Calculated properties

## Pd2Co2Ni2Si3 in Amm2, no. 38
r²SCAN results
remark: doubtful: a missing or small moment may come from starting with too little spin, or none
formation enthalpy: -0.43 eV atom⁻¹

## Sc2HfPd3Ge3 in Amm2
r2SCAN+SOC results
remark: doubtful: it includes the strain energy of another functional's geometry
formation enthalpy: -0.93 eV atom⁻¹